Calculated properties

We ran GLLB-SC on double perovskite AgCl6K2Sb (external pressure of 4 GPa) and found that its computed band gap is 1.8 eV. When YRu3Si2 (P6/mmm) (-3% biaxial strain in the (10-10) plane) is calculated with GGA-PBEsol (remark: doubtful), the N(E) within ~0.2 eV of EF is 0.743 states/eV per atom. When Pb2ZrTiO6 (Pmm2) is calculated with vdW-DF-cx, the computed band gap is 2.5 eV. We ran WC on monoclinic HfO8Si2Zr (Pm, no. 6) and found that its computed direct band gap is 2.229 eV.